First-principles data

According to r2SCAN+rVV10, CrGeSe3 (P21/m) has a maximum local spin magnetic moment μ_spin within a sphere of 2.88 μ_B.